Calculated properties

1. baddeleyite-type HfO2, pair made of a substitutional tin impurity at the hafnium site and a substitutional tin impurity at the hafnium site (SnHf–SnHf), charge -1, spin 1/2, about C1 symmetry, nucleus: O with 2 Hf at 2.01 to 2.10 Å and 1 Sn at 2.06 Å, 2.06 Å from the atom with the most spin: hybrid DFT (HSE06) (remark: this charge is never the stable one) ¹⁷O HFC principal value Aii (lowest in magnitude) -50.1 MHz, ¹⁷O A-tensor eigenvalue of intermediate magnitude -50.3 MHz, largest-magnitude principal value of the ¹⁷O hyperfine tensor -78.2 MHz, core contribution to the ¹⁷O Fermi contact term 6.83 MHz
2. CoSi2 [Fm-3m], randomly placed Pd atoms on Co sites, 2.9 per 100 lattice sites, or 9% of the Co sites: DFT (PBEsol) root-mean-square displacement of atoms from their ideal lattice positions 0.07 Å, largest principal strain against the equal-volume perfect lattice in any cell, good to 2 points 0.5 %